First-principles data

PbSi₅Ge₆ in P3m1, #156, bismuth substitutional on germanium (Bi_Ge) (site 2 of 6), 1 of 18 replaced by PBEsol -> near-Fermi-level density of states (DOS, window half-width ≈ 0.4 eV) 0.276 states/eV per atom
Mn₅Rh in P6̄2m, #189 by SevenNet-0 (machine-learned potential) -> ΔEf -0.02 eV per atom